Calculated properties

crystal  system  theory  remark  log rate (base 10, s⁻¹ per free site) with the gas at 1 Torr as the initial state, at 400 °C  log rate (base 10, s⁻¹ per free site) with the gas at 1 Torr as the initial state, at 550 °C  log rate (base 10, s⁻¹ per free site) with the gas at 1 Torr as the initial state, at 700 °C
H:GaP(001)-2×2  reaction In(CH3)3(g) + H* → In(CH3)2* + CH4(g) (exchange with a surface group; the molecule's C atom bonds to the surface group's H atom, and the rest of the molecule stays on the surface) at a surface P atom, every dimer bearing a single H, lateral cell area of 1.18 nm²  transition-state theory on RPBE//r2SCAN+rVV10  not checked against measurements  -5.0  -4.1  -3.4